{"formula": "amorphous HfO2 with a surface fluorine density of 6.7 nm⁻²", "case": "O atom (bonded to O and 2 Hf of the surface) of adsorbed atomic O, surface coverage 0.84 nm⁻²", "xc": "r2SCAN on r2SCAN+rVV10 geometries", "remark": "one small patch, and a learned potential made the glass; the surface is metastable, as it has a lower form; a bond of the surface opens; less sure, as electrons probably drifted into a level that the hole pulls down", "q_Bader(O) with the core hole (hole charge included) [e]": -0.38, "number of electrons gained by the adsorbate on core-hole formation from Bader analysis, which overestimates the charge transfer": 0.72}
{"formula": "α-Al2O3", "sg": "R-3c", "case": "La on Al's site next to Zn on Al's site, charge -1", "xc": "r²SCAN", "QTAIM charge of a single O atom 1.3 Å away from the defect centre [e]": -1.51, "QTAIM charge of a single O atom 1.8 Å away from the defect centre [e]": -1.60, "QTAIM charge of a single O atom 2.1 Å away from the defect centre [e]": -1.63, "QTAIM charge of a single Al atom 2.4 Å away from the defect centre [e]": 2.52, "QTAIM charge of a single O atom 2.5 Å away from the defect centre [e]": -1.67, "average partial charge from Bader analysis of 2 oxygen atoms 2.7 Å away from the defect center [e]": -1.60}